{"compound": "Ni3GeSe4", "space_group": "I-42m", "system": "(100) surface, 5.4 Å film", "method": "HISS", "work function [eV]": 5.48}
{"compound": "Ti3Rh2Pt2", "space_group": "C2/m", "system": "(001) surface, 6.3 Å film", "method": "r2SCAN", "work function [eV]": 4.48}
{"compound": "CoAuSn4", "space_group": "P4/mmm", "system": "(101) surface, thickness t = 7.4 Å", "method": "HSE06", "remark": "doubtful", "work function [eV]": 4.38}
{"compound": "Zr2VC", "space_group": "P6_3/mmc", "system": "(10-10) surface, thickness t = 11.1 Å", "method": "r2SCAN", "remark": "doubtful", "work function [eV]": 3.60}
{"compound": "YIrGa", "space_group": "Pnma", "system": "(001) surface, thickness t = 15.4 Å", "method": "LDA", "work function [eV]": 2.71}
{"compound": "IrAuSn4", "space_group": "P4/mmm", "system": "(101) surface, 7.5 Å film", "method": "r2SCAN", "work function [eV]": 4.33}
{"compound": "SrIn5", "space_group": "P6/mmm", "system": "(10-10) surface, thickness t = 17.9 Å", "method": "r2SCAN", "work function [eV]": 4.05}
{"compound": "Ti3Rh", "space_group": "Cmcm", "system": "(001) surface, thickness t = 13.1 Å", "method": "PBEsol", "work function [eV]": 4.28}